First-principles data

[ωB97M-V/SMD//B3LYP-D4] the aqueous cleavage of the Si-Si bond of SiH3-SiH3 (a cluster model of silicon) by HF with acetic acid, 3 further explicit waters, etchant at 1 mol/L, its parts already together, direct path with no adduct (remark: this method missed its lab check): Gibbs free energy of the reactant complex relative to the separated reactants at 25 °C = 28.7 kJ mol⁻¹, free-energy barrier from the separated reactants for Si–F bond formation and Si–Si bond cleavage with 4 hydrogen transfers at 25 °C = 103.1 kJ mol⁻¹, Gibbs energy ΔG of the post-reactive complex relative to the reactants at infinite separation (25 °C) = -65.0 kJ mol⁻¹
[r2SCAN+rVV10] vacuum-separated HfO2 (001) slab containing 4 cation planes and constructed from the non-centrosymmetric orthorhombic structure (space group Pca2_1), polar axis [001], (1×2) surface cell of 52 Å², 1 O²⁻ per cell transferred from the P− to the P+ surface, signs refer to the as-cut polarization (remark: not checked against measurements; the film left that phase as it relaxed, and what it became depends on the search; the k-mesh can miss a band edge): ionisation energy of the positively polarised face = 7.41 eV, ionization potential (IP) of the negative polar face = 7.12 eV, depth of the conduction band minimum below the vacuum level of the positive polar face = 3.68 eV, electron affinity (negative polarization face) = 3.38 eV, calculated band-gap energy (counting any surface states) = 3.74 eV
[PBEsol on HSE06 geometries] indium gallium zinc oxide (No. 10), Ga-site Mn, Ga and Zn ordered in rows, charge +2, spin 1, about Cs symmetry, nucleus: Zn with 4 O at 1.95 to 2.12 Å, 3.38 Å from the atom with the most spin, mean of 2 alike: quadrupole coupling constant of ⁶⁷Zn = 27.7 MHz, site spin magnetisation (Voronoi-cell integration) = -0.003 electrons
[RPBE ΔSCF on r2SCAN+rVV10 geometries] clean (100)-oriented TiN surface, C atom (bonded to O and Ru, and to Ti of the surface) of intact adsorbed tricarbonyl(1,3-cyclohexadiene)ruthenium, adsorbate coverage of 0.86 per nm² (remark: its lab check passed, but had no case like this): C 1s binding energy (referenced to the Fermi level, calibrated to one measured line) = 284.85 eV
[r2SCAN with HSE06 band edges] germanium, Pd at a substitutional site (remark: an unsure finite-size correction; spin-orbit coupling matters here, and is left out; less sure for a partly filled d or f shell; this method missed its lab check): acceptor ionization energy (0/1−) = 0.46 eV, (0/1−) acceptor level below the conduction band = 0.29 eV
[rev-vdW-DF2] an adlayer of atomic O on Ni-terminated δ-Ni2Si(100) (axes b < a < c), 1.05 nm² cell (remark: not checked against measurements): average formation energy per adsorbate at a coverage of 1.0 nm⁻², relative to gas-phase O2 = -2.69 eV, average formation energy per adsorbate at a coverage of 3.8 nm⁻², relative to gas-phase O2 = -2.67 eV, average formation energy per adsorbate at a coverage of 5.7 nm⁻², relative to gas-phase O2 = -2.57 eV
[PBE0-D3(BJ)//ωB97X-D3(BJ)] gas-phase ion-pair formation e⁻ + MoCpCl(CO)3 → MoCpCl(CO)2⁻ + CO⁺ + e⁻ (remark: not checked against measurements): E_th (thermochemical, 0 K) = 13.16 eV
[ωB97M-V//r2SCAN+rVV10 with a CCSD(T) cluster correction] 2×1-reconstructed Si(001), otherwise H-terminated, reaction Cl* + H* → HCl(g) (recombinative desorption; both atoms leave one Ge atom) with both atoms from the first of two neighbouring top atoms that aren't dimerised (GeH-Cl and GeH-H), periodic surface cell, 2.36 nm² (remark: r2SCAN+rVV10 missed its lab check on barriers): activation energy = 2.16 eV, barrier for the back reaction of the adsorbed products = 0.76 eV
[DFT-r2SCAN] an O vacancy holding one H in amorphous In-Ga-Zn oxide (In:Ga:Zn = 2:1:1), charge +1, with H bonded to Ga at 1.63 Å, In at 2.14 Å, and 2.59 Å from the nearest O (remark: a learned potential made the glass; this method's wavenumbers just missed their lab check): ω_max of H (harmonic) = 1668 1/cm, Bader charge of the hydrogen atom = -0.46 e
[harmonic transition-state theory on rev-vdW-DF2] dissociation step MoO(NH3)Cl4(ad) → MoOCl4(ad) + NH3(ad) on β-Mo2N(001) with mixed Mo/N termination (remark: this method missed its lab check on barriers; the program warned about an electronic state; only an estimate, as no saddle converged; further bonds break past the saddle): log10 of the reverse rate constant in s⁻¹ at 300 °C, per site at unit coverages = -1.7
[r2SCAN-D4//ωB97X-D3(BJ)] gas-phase bond fission of GaI2 yielding GaI + I (remark: not checked against measurements): D_0 = 1.28 eV
[r2SCAN+rVV10 on rescaled r2SCAN geometries] AlTi2C (No. 194), interstitial O diffusion (remark: not checked against measurements; reaching this path from the most stable site may cost more): migration energy E_m within the (001) plane excluding ZPE = 1.45 eV, energy barrier to diffusion parallel to the (001) plane with zero-point vibrational energy from r2SCAN = 1.44 eV
[ωB97M-V//ωB97X-D3(BJ)] gaseous CoCp(CO)(NH3), name: ammine(carbonyl)(cyclopentadienyl)cobalt (remark: a ground state's spin is unsure): electronic energy difference (singlet minus triplet) = 0.11 eV
[rev-vdW-DF2] CHCHCHCCHCHC* on Rh(211): minimum adsorbate–surface C–Rh distance = 1.99 Å, minimum adsorbate–surface H–Rh distance = 1.85 Å, longest C-C bond length in the adsorbate = 1.47 Å, r(C–H) within the adsorbate = 1.18 Å
[HSE06 on r2SCAN geometries] amorphous 2:1:3 indium-gallium-zinc oxide, O atom (bonded to 3 In and 1 Zn; 2.66 Å from the defect) at an O vacancy (charge +2; the missing O was bonded to 2 In and 1 Zn; nearest metals Zn at 2.1 Å, In at 2.2 Å, In at 2.3 Å, In at 3.3 Å and Zn at 3.5 Å) (remark: such values missed their lab check; a learned potential made the glass): ¹⁷O quadrupolar coupling constant C_Q = -2.15 MHz
[rev-vdW-DF2] Ta(CH3C(CH2)CH3)Br4 adsorbed on Al-terminated Al3Ta(110): r(Ta–H) within the adsorbate = 2.22 Å, longest C-C bond length in the adsorbate = 1.56 Å
[RPBE ΔSCF on r2SCAN+rVV10 geometries] p(2×2)-O/Ir(111) (0.25 ML, fcc hollow), O atom (bonded to H and O, and to Ir of the surface; donating an H bond to O) of intact adsorbed H2O2, adsorbate coverage of 0.98 per nm² (remark: at best metastable, as a reacted form is lower): O 1s binding energy (referenced to the Fermi level, calibrated to one measured line) = 533.14 eV
[DFT-r2SCAN] Pca2₁ Hf0.5Zr0.5O2 with 6.25% Nb on cation sites and 3.12% N on anion sites, 0 GPa, one Hf15Zr15Nb2O62N2 quasirandom supercell, lowest of the unconstrained ferroelectric switching paths found, 32 formula units (remark: not checked against measurements): energy barrier to polarisation reversal, ΔE_b = 49.1 meV per formula unit
[DFT-HSE06] 4H-carborundum, Na interstitial, lowest-energy structure on the migration pathway (remark: not checked against measurements): lowest of the three principal elastic dipole components, charge +1, Fermi level pinned to the VBM (positive = lattice dilation) = 9.8 eV, intermediate principal double-force moment of the defect (elastic dipole, positive = expansive), charge +1, Fermi level at the top of the valence band = 19.0 eV, most positive principal value of the elastic dipole tensor for charge state +1, Fermi level pinned at the VBM (positive for an expansive defect) = 19.0 eV
[RPBE//rev-vdW-DF2] CH3C(CH2)CH3* → CH3C(CH2)CH2* + H* on Al/Ni-terminated NiAl(110) (remark: not checked against measurements): energy of reaction with all species adsorbed separately = 0.59 eV
[r2SCAN-D4//ωB97X-D3(BJ)] the gas-phase dissociative ionization e⁻ + SbCl5 → SbCl4 + Cl⁺ + 2 e⁻ (remark: not checked against measurements): E_th (thermochemical, 0 K) = 15.34 eV
[r2SCAN on RPBE geometries] nickel (No. 225), O interstitial at the 1/2⟨110⟩ edge dislocation, slip vector 1/2⟨110⟩ on (111), line sense along ⟨112⟩, one defect per 8.7 Å of dislocation length (remark: this method missed its lab check): E_b to the dislocation, positive if attractive = 1.47 eV
[binary-encounter-Bethe (BEB) theory on Hartree-Fock orbitals with an ωB97M-V threshold] gaseous Fe(C4H6)(CO), name: (butadiene)(carbonyl)iron (remark: not checked against measurements; Hartree-Fock's electronic state may differ from DFT's; spin-contaminated): Maxwellian-averaged ionization rate coefficient at an electron temperature of 2 eV = 7e-16 m³/s, Maxwellian-averaged ionization rate coefficient at an electron temperature of 3 eV = 3.9e-15 m³/s, Maxwellian-averaged ionization rate coefficient at an electron temperature of 5 eV = 2e-14 m³/s, Maxwellian-averaged ionization rate coefficient at an electron temperature of 10 eV = 9.6e-14 m³/s
[transition-state theory on rev-vdW-DF2 with r2SCAN+rVV10's prefactor] single Ni atom adsorbed on graphene (remark: the same calculation in r2SCAN+rVV10 missed its lab check on barriers): adatom hop rate per path along the easy diffusion direction at 25 °C = 2.2e+09 s⁻¹, adatom hop rate per path along the easy diffusion direction at 100 °C = 9.9e+09 s⁻¹, adatom hop rate per path along the easy diffusion direction at 250 °C = 5.5e+10 s⁻¹, adatom hop rate per path along the easy diffusion direction at 400 °C = 1.4e+11 s⁻¹